Simulation summary

PET-MAD-S 1.6 (machine-learned potential) predicts that tetragonal ordered Ge₀.₂₅Si₀.₇₅ (P4̄m2) (under +3% shear between [110] and [001]) has an E_strained − E_unstrained of 3.551 meV/atom and a σ_shear of 1.878 GPa.